At the HSE06 level, YRhTe (yttrium rhodium telluride) in F$\bar{4}$3m, no. 216 (at the lattice parameters of ScRhTe) shows a calculated lowest direct band-gap energy E$_{dir}$ of 1.523 eV.